DFT results

| Crystal | Space group | Case | Theory | Remark | Result |
|---|---|---|---|---|---|
| Sc3Ru3ZnGa8 | Pm-3m, No. 221 | two widely spaced dopants | DFT (r2SCAN) | - | shortest Zn···Zn pair distance d_min 6.213 Å |
| AlNbC2(11-20) | R-3m, No. 166 | film thickness 6.2 Å | hybrid DFT (HSE06) | doubtful: it includes the strain energy of another functional's geometry | surface energy σ 2.75 J/m2 |
| SrCuO2 | Cmcm | Rb substituting for Sr, 1 in 8 | DFT-PBEsol | - | near-Fermi-level density of states (DOS, window half-width ≈ 0.4 eV) 0.168 states/eV per atom |
| NiNbO4 | I41md, No. 109 | neutral niobium vacancy, 36 atoms per supercell | DFT (r2SCAN) | - | net spin magnetic moment per cell 7 μ_B; maximum local spin moment 1.028 μ_B |